First-principles data

* OH-covered amorphous SiO2 (4.1 nm⁻²), etch step (*O)2Si(OH)2 + HF(g) → (*O)2SiF(OH) + H2O(g) (HF replacing OH), initial d(Si–O) = 1.60, 1.63, 1.64, 1.64 Å at one Si site, 1.45 nm² supercell: HSE06-D3(BJ)//r2SCAN+rVV10 (remark: not checked against measurements; one patch of a glass that a learned potential made; one site of one small amorphous model; the surface is metastable, as it has a lower form) pre-reaction adsorption energy, negative for a bound state -0.56 eV, E_rxn, isolated reactants to isolated products -0.19 eV, ΔE_rxn (separated reactants → separated products, most favourable site found) -0.27 eV, E(adsorbed products) − E(separated reactants) -0.25 eV, ΔE_des of the gaseous product 0.06 eV
* Si(100)-(2×1) surface with every surface dimer terminated by one Br per atom, etch step (*Si)2(*SiBr)SiBr + H(g) → Si-H-Si, with the radical bridging the two atoms whose bond has parted (H• breaking the Si-Si dimer bond), A = 1.18 nm² per surface cell: rev-vdW-DF2//r2SCAN+rVV10 (remark: not checked against measurements) pre-reaction adsorption energy, negative for a bound state -0.08 eV